Within r2SCAN+rVV10, Sr3Ag6Sb5 [Pmmn] is found to have a distance between the nearest silver and antimony atoms of 2.72 Å, a shortest Ag–Ag distance of 2.84 Å and a distance between the nearest strontium and antimony atoms of 3.40 Å.

Within r²SCAN, Mn4As3 [C2/m] is found to have a distance between the nearest manganese and arsenic atoms of 2.50 Å.

NiCuZnGa [F-43m] was studied in r²SCAN, where its distance between the nearest copper and zinc atoms equals 2.51 Å, its distance between the nearest nickel and gallium atoms equals 2.51 Å and its distance between the nearest nickel and zinc atoms equals 2.51 Å.

Within r2SCAN+rVV10, Hg5In4Cl4 [C2/m] is found to have a distance between the nearest indium and chlorine atoms of 2.72 Å, a distance between the nearest mercury and indium atoms of 2.98 Å and a shortest Hg–Hg distance of 3.02 Å.